Simulation summary

crystal, case, functional, remark, "E_surf (mean of both faces, relative to the equally strained crystal and free H2O at 0 K) [J/m2]", energy relative to the bulk monoclinic (P21/c) phase without strain and free H2O at 0 K [meV per cation], "H2O uptake energy of the bare film, normalised to the number of charge pairs placed on its faces (negative if favourable) [eV]"
a free-standing (011) film of 8 cation layers cut from polar orthorhombic (Pca21) HfO2, "polar axis c, at -3% biaxial strain, with 1 × (OH⁻ added on the positive face and H⁺ added on the negative face) per 35 Å² cell", PBEsol on r2SCAN+rVV10 geometries, not checked against measurements; it may have no barrier to the lower form; only metastable, 1.09, 434.4, -4.357